Simulation summary

## 4H-SiC (P63mc), Be on Si's site next to P on Si's site, 4H polytype, charge 0, spin 1/2, on the hexagonal site of Si and the quasi-cubic site of Si, about C1 symmetry
DD-PBE0 on HSE06 geometries results
net spin magnetization summed over all Be sites: 0.06 electrons
net spin magnetization summed over all C sites: 0.89 electrons
net spin magnetization summed over all P sites: 0.00 electrons
net spin magnetization summed over all Si sites: 0.05 electrons